DFT results

Ta5ZrC6 (P-3m1, trigonal) by PBEsol → formation energy -0.7 eV atom⁻¹
NbTi2Hf2N5 (Imm2, orthorhombic) by r²SCAN+rVV10 (remark: doubtful: it includes the strain energy of another functional's geometry) → formation energy -1.9 eV atom⁻¹
ordered Si0.25Ge0.75 (P3m1, trigonal) by PBE → formation energy 0.0 eV atom⁻¹
BiSnSbTe4 (R-3m, rhombohedral) by optB86b-vdW (remark: doubtful: it includes the strain energy of another functional's geometry) → formation energy -0.2 eV atom⁻¹
W3MoSe4Te4 (Pm) by PET-OMat-S+D3(BJ) (machine-learned potential) → formation energy -0.3 eV atom⁻¹
Al5GaP6 (Pmm2, orthorhombic) by RPBE → formation energy -0.6 eV atom⁻¹
sulvanite VCu3S4 by LDA (remark: doubtful: it includes the strain energy of another functional's geometry) → formation energy -0.7 eV atom⁻¹
ordered Co2Hf0.5Zr0.5Si0.5Ge1.5 (Amm2, orthorhombic) by WC → formation energy -0.5 eV atom⁻¹
ZrHfSeS3O2, 2D slab by SevenNet-0 (machine-learned potential) → formation energy -1.4 eV atom⁻¹
LuYIr6BC3 (P-6m2) by SevenNet-l3i5 (machine-learned potential) → formation energy -0.1 eV atom⁻¹
CdMgZn2O4 (Pm) by MACE-MPA-0 (machine-learned potential) → formation energy -1.7 eV atom⁻¹
CuPtCo (P3m1, trigonal) by MACE-MPA-0 (machine-learned potential) → formation energy 0.0 eV atom⁻¹
CoNi2RuSi8 (P4/mmm) by PBEsol (remark: doubtful: it includes the strain energy of another functional's geometry) → formation energy -0.5 eV atom⁻¹
HfSeTe (P3m1, trigonal) by LDA (remark: doubtful: it includes the strain energy of another functional's geometry) → formation energy -1.1 eV atom⁻¹
lacunar spinel GaMo4S8 (F-43m, cubic) by PBEsol → formation energy -0.9 eV atom⁻¹
MoCrO6 (Pm, monoclinic) by r²SCAN+rVV10 → formation energy -1.8 eV atom⁻¹